TaNb₂CN₂ (space group C2)
functional: GGA-PBEsol
density of states within about 0.2 eV of the Fermi energy: 0.436 states/eV per atom
direction-averaged Drude plasma frequency: 4.161 eV
product of resistivity and electron mean free path, averaged over directions: 11.75 10⁻¹⁶ Ω m²

TiO2-II (space group Pbcn), +1.6% uniaxial strain along [001]
functional: GFN1-xTB (tight binding)
m_h* (harmonic average over directions): 1.280 m_0
strain-induced change in total energy: 1.612 meV atom⁻¹
uniaxial normal stress (compression negative): 3.477 GPa
measured: unstrained TiO2 (anatase, I41/amd): hole mass 0.8 m_e (298 K)

ZrMo3Se3Te5 (space group Pm), +1.5% biaxial strain in the (001) plane
functional: PBE+D3(BJ)
longest Mo–X distance (X = first-shell neighbor): 2.984 angstrom
(001) out-of-plane strain: -1.785 %

TlIn3PAs3 (space group Amm2)
functional: PET-MAD-S 1.6 (machine-learned potential)
mean atomic volume: 28.3 Å³/atom